DFT results

ordered K$_{2.5}$Na$_{0.5}$Ni$_{2}$O$_{4}$ in #8, temperature: 300 by Boltzmann equation in PET-OMat, on a structure that the potential relaxed and DFT didn't => mean lattice thermal conductivity at 300 K by the Boltzmann equation in a learned potential 1.31 W/(m K), lattice thermal conductivity in its best direction at 300 K by the Boltzmann equation in a learned potential 2.32 W/(m K), lattice thermal conductivity in its worst direction at 300 K by the Boltzmann equation in a learned potential 0.51 W/(m K), ratio of the best direction's lattice thermal conductivity to the worst's at 300 K by the Boltzmann equation in a learned potential 4.51, mean lattice thermal conductivity with one isotope of each element at 300 K by the Boltzmann equation in a learned potential 1.32 W/(m K), mean width of the phonons, as a share of their frequency, at 300 K by the Boltzmann equation in a learned potential 6.65 %
NiTe$_{2}$O$_{5}$ in #60, temperature: 300 by Boltzmann equation in PET-OMat, on a structure that the potential relaxed and DFT didn't => mean lattice thermal conductivity at 300 K by the Boltzmann equation in a learned potential 2.28 W/(m K), lattice thermal conductivity in its best direction at 300 K by the Boltzmann equation in a learned potential 2.62 W/(m K), lattice thermal conductivity in its worst direction at 300 K by the Boltzmann equation in a learned potential 2.08 W/(m K), ratio of the best direction's lattice thermal conductivity to the worst's at 300 K by the Boltzmann equation in a learned potential 1.26, mean lattice thermal conductivity with one isotope of each element at 300 K by the Boltzmann equation in a learned potential 2.29 W/(m K), mean width of the phonons, as a share of their frequency, at 300 K by the Boltzmann equation in a learned potential 3.09 %
Cs$_{2}$K$_{2}$CuCdSnAs in #51, temperature: 300 by Boltzmann equation in PET-MAD, on a structure that the potential relaxed and DFT didn't => mean lattice thermal conductivity at 300 K by the Boltzmann equation in a learned potential 0.50 W/(m K), lattice thermal conductivity in its best direction at 300 K by the Boltzmann equation in a learned potential 0.62 W/(m K), lattice thermal conductivity in its worst direction at 300 K by the Boltzmann equation in a learned potential 0.39 W/(m K), ratio of the best direction's lattice thermal conductivity to the worst's at 300 K by the Boltzmann equation in a learned potential 1.60, mean lattice thermal conductivity with one isotope of each element at 300 K by the Boltzmann equation in a learned potential 0.50 W/(m K), mean width of the phonons, as a share of their frequency, at 300 K by the Boltzmann equation in a learned potential 5.71 %
BiFeGe2O7 in P21/c, temperature: 300 by Boltzmann equation in PET-OMat, on a structure that the potential relaxed and DFT didn't => mean lattice thermal conductivity at 300 K by the Boltzmann equation in a learned potential 2.08 W/(m K), lattice thermal conductivity in its best direction at 300 K by the Boltzmann equation in a learned potential 2.69 W/(m K), lattice thermal conductivity in its worst direction at 300 K by the Boltzmann equation in a learned potential 1.28 W/(m K), ratio of the best direction's lattice thermal conductivity to the worst's at 300 K by the Boltzmann equation in a learned potential 2.11, mean lattice thermal conductivity with one isotope of each element at 300 K by the Boltzmann equation in a learned potential 2.09 W/(m K), mean width of the phonons, as a share of their frequency, at 300 K by the Boltzmann equation in a learned potential 2.58 %